HSE gives MgBeHg2S4 (I-42m, no. 121) a computed minimum direct band gap of 2.119 eV. HSE predicts that Nb5Ru (P4/mmm, no. 123) (uniaxial [100] strain of +1.6%, laterally clamped) has an average DOS within approximately ±0.2 eV of the Fermi level of 0.681 states/eV per atom, an E_strain of 3.757 meV atom⁻¹ and a uniaxial stress (tension positive) of 4.291 GPa. HSE gives HfZrNiSi3 (Amm2, no. 38) an average volume per atom of 16.2 Å³ per atom. GGA-PBEsol predicts that Eu4MgSe2Te3 (R3m, no. 160) (remark: without LO-TO splitting) has a top zone-centre optical mode of 213 1/cm. MACE-MPA-0 (machine-learned potential) predicts that Mn2CoAl (F-43m) (+1% uniaxial strain along [001], other dimensions held) has a lowest Γ-point phonon frequency excluding acoustic modes (imaginary reported as negative) of 163.7 1/cm. HSEsol gives Cu3AgCl4 (I-42m, no. 121) (+0.8% isotropic strain within the (001) plane) a computed minimum direct band gap of 2.091 eV, an E_strain of 0.207 meV atom⁻¹ and an average in-plane stress (tensile positive) of 0.204 GPa. rSCAN gives MgPd3Co2 (P-3m1, no. 164) a magnetic moment of 0.76 μB/atom. GGA-PBEsol gives PtAuIn (Imma, no. 74) an average volume per atom of 20.6 Å³ per atom. r²SCAN predicts that MnHfSb2 (P-3m1, no. 164) has a magnetic moment of 1.06 μB/atom. PBEsol+D3(BJ) gives Zn4HgSeTe4 (I-4, no. 82) a conduction-band effective mass of 0.05 mₑ. optB88-vdW gives HfNi3 (Pm-3m) (on the lattice of HfIr3) a lowest Γ-point phonon frequency excluding acoustic modes (imaginary reported as negative) of 88.16 1/cm. PET-MAD-S 1.6 (machine-learned potential) gives Pt2CuGa (Cmmm, no. 65) an average volume per atom of 14.0 Å³ per atom.